Crystal, Space group, System, Functional, Remark, Result
V4CrMn, P4/mmm, +2.4% biaxial strain in the (100) plane, TPSS, -, electronic density of states near the Fermi level (within about 0.2 eV) 0.849 states/eV per atom
Ca4Ni4Al, C2/m, under biaxial strain of +1.5% in the (010) plane, DFT (LDA), doubtful, electronic density of states near the Fermi level (within about 0.2 eV) 0.548 states/eV per atom
RhNi3Cu3Al, R3m, -, DFT-r2SCAN, -, electronic density of states near the Fermi level (within about 0.2 eV) 0.741 states/eV per atom
PtFe5, C2/m, spins ferromagnetic, EV93, -, electronic density of states near the Fermi level (within about 0.2 eV) 0.601 states/eV per atom; spin polarization around the Fermi energy -52.59 %; maximum local spin moment 2.745 μ_B
ZrTiGe, P-62m, external pressure of 10 GPa, vdW-DF2, -, electronic density of states near the Fermi level (within about 0.2 eV) 0.688 states/eV per atom
Pt2Ni3Pb4, P3m1, -2.25% biaxial strain in the (0001) plane, r²SCAN+SOC, -, "electronic density of states near the Fermi level (within about 0.2 eV) 0.504 states/eV per atom; energy relative to the unstrained structure 13.01 meV atom⁻¹; average in-plane normal stress (+ tensile, − compressive) -4.959 GPa"
WRu8, I4/mmm, -, mTASK, -, electronic density of states near the Fermi level (within about 0.2 eV) 0.978 states/eV per atom
Mn2CrB6, P6/mmm, -, r²SCAN+SOC, -, electronic density of states near the Fermi level (within about 0.2 eV) 0.317 states/eV per atom; maximum local spin moment 2.253 μ_B; highest atom-resolved orbital moment mL in absolute value 0.008 μ_B
Ni2Se3, R-3, fixed V2Se3 cell, DFT-r2SCAN, -, electronic density of states near the Fermi level (within about 0.2 eV) 0.676 states/eV per atom
Ta2HfS2Se4, P3m1, -, r²SCAN+D3(BJ), -, electronic density of states near the Fermi level (within about 0.2 eV) 0.570 states/eV per atom
Ir2GaB2, I4/mmm, -, OFR2, -, electronic density of states near the Fermi level (within about 0.2 eV) 0.408 states/eV per atom
Mg4LaAl3, P4/mmm, -, vdW-DF-C09, -, electronic density of states near the Fermi level (within about 0.2 eV) 0.387 states/eV per atom